When monolayer MoS2, after replacing 8.6 S per nm² by Cl (1.40 nm² cell) is calculated with r2SCAN+rVV10 (remark: a rebuilt layer, which a real surface needn't reach; from a provisional projection), the average ICOHP of the Cl-Mo bonds for added Cl coordinated to 3 Mo is -2.24 eV and the ICOBI_avg (Cl–Mo) for added Cl with 3 Cl–Mo bonds is 0.32. When Cl-covered Mo(100) at a coverage of 15.2 Cl atoms/nm², starting from the clean surface (0.79 nm² cell) is calculated with r2SCAN+rVV10 (remark: a rebuilt layer, which a real surface needn't reach; from a provisional projection; r2SCAN+rVV10's magnetism here may be an artefact), the average ICOHP of the Cl-Mo bonds for added Cl coordinated to 4 Mo is -1.59 eV and the ICOBI_avg (Cl–Mo) for added Cl with 4 Cl–Mo bonds is 0.23.